First-principles data

We ran PBEsol on CuZr2B2 [No. 65] (remark: without LO-TO splitting) and found that its highest optical phonon frequency at Γ is 802 cm-1.
When Y2Ru2Ga [Immm] is calculated with PBEsol (remark: without LO-TO splitting), the highest optical phonon frequency at Γ is 224 cm-1.